DFT results

An O atom (bonded to 1 In, 1 Ga and 2 Zn; 2.50 Å from the defect) at an O vacancy (charge +2; the missing O was bonded to 1 In, 2 Ga and 1 Zn; nearest metals In at 2.3 Å, Zn at 2.3 Å, Ga at 2.4 Å, Ga at 2.7 Å and Ga at 2.9 Å) in amorphous form of InGaZnO4 was studied in LAK on r2SCAN geometries (remark: such values missed their lab check; a learned potential made the glass; includes a lasting rearrangement of the glass), where its ¹⁷O quadrupolar coupling constant C_Q equals -2.75 MHz.